{"formula": "FeIr2Co", "sg": "Pmmn", "xc": "PBEsol", "density of states within about 0.2 eV of the Fermi energy [states/eV per atom]": 1.259, "spin polarisation near the Fermi level [%]": 25.94, "largest local magnetic moment (spin contribution) [Bohr magnetons]": 1.899}